BaHfTe3 [No. 62]; r2SCAN+rVV10; mass per unit volume 6.95 g/cm³; energy relative to the most stable decomposition products 0 meV atom⁻¹; cohesive energy Ec 4.71 eV atom⁻¹
Ni17O16 [R3m]; DFT (r2SCAN); mass per unit volume 6.79 g/cm³; energy relative to the most stable decomposition products 177 meV atom⁻¹; cohesive energy Ec 4.73 eV atom⁻¹
Y3Ga3V2O12 [No. 230]; DFT (r2SCAN); mass per unit volume 5.45 g/cm³; energy relative to the most stable decomposition products -7 meV atom⁻¹; cohesive energy Ec 6.17 eV atom⁻¹
Y12Hf15N28 [No. 148]; DFT (r2SCAN); mass per unit volume 9.65 g/cm³; energy relative to the most stable decomposition products 18 meV atom⁻¹; cohesive energy Ec 7.03 eV atom⁻¹; D(EF) 0.18 per eV per atom
YAg3Te3 [No. 148]; r2SCAN+rVV10; mass per unit volume 6.94 g/cm³; energy relative to the most stable decomposition products 12 meV atom⁻¹; cohesive energy Ec 3.68 eV atom⁻¹
Ba5MgSc2Mo2O15 [No. 71]; hybrid DFT (HSE06); mass per unit volume 6.03 g/cm³; energy relative to the most stable decomposition products 8 meV atom⁻¹
Si3SbAs3 [No. 12]; r2SCAN+D4; mass per unit volume 4.22 g/cm³; energy relative to the most stable decomposition products 23 meV atom⁻¹
brizziite (sodium antimonate), non-spin-polarized; DFT (r2SCAN); mass per unit volume 4.95 g/cm³; cohesive energy Ec 4.19 eV atom⁻¹; vs experiment: NaSbO3 (brizziite, R-3): density = 4.82 g/cm³ (specific gravity)